Simulation summary

BrClLi<sub>6</sub>O<sub>2</sub> in P4/mmm, no. 123 by HSEsol -> calculated widest gap near the Fermi level 6.019 eV, calculated gap between filled and empty levels 6.019 eV
Al<sub>2</sub>PSb in P3m1, no. 156 by hybrid DFT (HSE06) -> calculated widest gap near the Fermi level 1.111 eV, calculated gap between filled and empty levels 1.111 eV
In2GaAlN4 in Cm, #8, neutral indium antisite on the gallium site (site 1 of 2), 32 atoms/cell by HSE06@PBE -> calculated widest gap near the Fermi level 1.564 eV, calculated gap between filled and empty levels 1.564 eV
silicon(IV) oxide in P3<sub>1</sub>21, no. 152 by HSE06@PBE -> calculated widest gap near the Fermi level 7.945 eV, calculated gap between filled and empty levels 7.945 eV [experiment: band gap = 9.0 eV (quartz, approximate)]
Mg<sub>2</sub>STe<sub>2</sub>Zn in P3m1, no. 156, neutral O interstitial defect, 24-atom host supercell by HSE06@PBE (remark: doubtful: a reported test of magnetic order or of stability may not show what is said of it) -> calculated widest gap near the Fermi level 2.087 eV, calculated gap between filled and empty levels 2.087 eV
Ge3N4 in I-43d by HSE06@PBE -> calculated widest gap near the Fermi level 2.975 eV, calculated gap between filled and empty levels 2.975 eV
2H-moly disulfide by TPSS -> calculated widest gap near the Fermi level 0.783 eV, calculated gap between filled and empty levels 0.783 eV
HfZrO4 in P-4m2, neutral O vacancy (next to 2 Zr), 24-atom cell by DFT (LDA) -> calculated widest gap near the Fermi level 2.840 eV, calculated gap between filled and empty levels 0.963 eV
O<sub>9</sub>Pb<sub>3</sub>SnTi<sub>2</sub> in Pm, no. 6 by vdW-DF-C09 -> calculated widest gap near the Fermi level 2.232 eV, calculated gap between filled and empty levels 2.232 eV
rock salt cadmium monoxide, H incorporated on the O sublattice, substitution level 1/16 by LAK -> calculated widest gap near the Fermi level 0.954 eV, calculated gap between filled and empty levels 0.000 eV [experiment: undoped CdO (Fm-3m): optical gap = 2.1 eV (mostly optical data, may exceed electronic gap)]
ClCsITl in P4mm, no. 99, neutral Cs-on-Tl antisite, 32-atom host supercell by hybrid DFT (HSE06) -> calculated widest gap near the Fermi level 3.430 eV, calculated gap between filled and empty levels 3.430 eV
Cd2ZnSe2Te in Cm, neutral Se vacancy (next to 1 Cd and 3 Zn), 36-atom cell by DFT-PBE -> calculated widest gap near the Fermi level 0.841 eV, calculated gap between filled and empty levels 0.841 eV
ZrO2 in Pnma, Nb substituting for Zr, 1 in 8 by DFT-PBE -> calculated widest gap near the Fermi level 3.715 eV, calculated gap between filled and empty levels 0.099 eV [experiment: ZrO2 (phase not stated): band gap = 5.8 eV (gate oxide)]
S<sub>5</sub>SeW<sub>3</sub>, two-dimensional (2D) nanosheet by hybrid DFT (HSE06) -> calculated widest gap near the Fermi level 2.414 eV, calculated gap between filled and empty levels 2.414 eV
Ga3Al2P5 in Cm by DFT-PBE -> calculated widest gap near the Fermi level 1.634 eV, calculated gap between filled and empty levels 1.634 eV
paraelectric SbSI in Pnma by HSE06@PBE -> calculated widest gap near the Fermi level 2.305 eV, calculated gap between filled and empty levels 2.305 eV [experiment: optical gap = 1.95 eV (paraelectric, 300 K, optical absorption edge)]